DFT-r2SCAN gives a (110)-oriented surface of Cs2Hf3Ge3WO16 (Cm) a surface energy σ of 0.53 J/m^2.